Calculated properties

formula, system, theory, remark, barrier to the wall stepping through the defect in the more favorable direction [eV], "activation energy of the single wall step that crosses the defect, taken in the harder direction [eV]", overall DW propagation barrier across the defect site (easier direction) [eV], overall migration barrier of the domain wall past the defect in the harder direction [eV]
(112̄0) 180° domain wall decorated with a nitrogen vacancy in wurtzite GaN, "the armchair inversion boundary, charge +1, one defect per 114 Å² of wall, wall moving held flat", r2SCAN on r2SCAN+rVV10 geometries, "not checked against measurements; uncorrected for its images' field, which can attract the wall", 1.974, 1.974, 2.555, 2.555